Compound, Space group, Theory, Result
Sc5RhGa4, P4/mmm, r²SCAN, modulus of rigidity 37.2 GPa; Young's modulus E 98.4 GPa; Poisson ratio (ν) 0.32; mass density 5.52 g/cc; hydrostatic bulk modulus 92.6 GPa; universal anisotropy factor AU 3.6
Hg(SeH)Br, No. 8, r2SCAN+rVV10, 5d-projected electron count per Hg site in the occupied bands 9.9; occupied Hg 5d band center relative to the valence band maximum -6.31 eV; 1s-projected electron count per H site in the occupied bands 0.6; occupied H 1s band center relative to the valence band maximum -4.80 eV; 4p-projected electron count per Se site in the occupied bands 4.6; occupied Se 4p band center relative to the valence band maximum -2.74 eV
LiGdYbS3, No. 12, r²SCAN, product of resistivity and electron mean free path along the least favourable axis 413 ×10⁻¹⁶ Ω m²
Li4Ti3S8, No. 166, HSE, theoretical minimum direct energy gap 1.01 eV; theoretical electronic band gap Eg with SOC included 0.97 eV
Ba2LaMoO6, No. 12, r2SCAN+U, bulk modulus B 128 GPa
BaPt2As2, No. 12, r²SCAN, Vzz(Ba) -13.7 ×10²¹ V/m²; EFG asymmetry parameter η at the Ba site 0.14; modulus of the barium nuclear quadrupole coupling e²Qq/h 78.0 MHz; position of the highest-frequency peak in the barium NQR spectrum 39.1 MHz; Vzz(As) -13.4 ×10²¹ V/m²; EFG asymmetry parameter η at the As site 0.60
CsScVBr6, No. 149, r2SCAN+U+rVV10, mean local plus induced spin moment per V atom 3 Bohr magnetons
Fe2ZrAl, No. 51, r²SCAN, D(EF) 0.59 per eV per atom
Sc2Pd2Si, No. 15, r²SCAN, CIELAB lightness 76; CIE a* 2; yellowness (b*) 8; C* value in CIELAB color space 9
SrLaSi2, No. 38, r²SCAN, "volume dependence of the magnetic moment, ∂ln m/∂ln V 2.94; hydrostatic bulk modulus 55.9 GPa"
Y2Mg2Ag, I4/mmm, r²SCAN, product of resistivity and electron mean free path along the least favourable axis 26.0 ×10⁻¹⁶ Ω m²
Ca2InGaSe5, No. 36, r2SCAN+rVV10 shifted to the HSE06 gap, theoretical E_onset − Eg 0.25 eV; lowest photon energy with direct absorption coefficient α_dir ≥ 10 μm⁻¹ 2.86 eV; direct optical absorption coefficient α at λ = 589 nm 0.00 per μm; maximum theoretical PV efficiency for a 0.5-micrometer-thick absorber (direct absorption only) 15.2 %
Ba4Mg3Ga2, No. 12, r²SCAN, volume magnetization μ0M 0.021 T; P(EF) 6 %
Ba4Cu6F19, No. 197, r2SCAN+U, net magnetization 0.17 μB/atom
Ba2Ca2Mg15, No. 166, r²SCAN, volume-specific absorption cross-section σ_abs/V of a small sphere in H₂O (400–700 nm) 20 μm²/μm³; volume-specific absorption cross-section σ_abs/V of a small sphere in H₂O (700–1350 nm) 3.0 μm²/μm³
ZnTi3N2, No. 194, r²SCAN, volume-specific absorption cross-section σ_abs/V of a small sphere in H₂O (400–700 nm) 16 μm²/μm³; volume-specific absorption cross-section σ_abs/V of a small sphere in H₂O (700–1350 nm) 4.5 μm²/μm³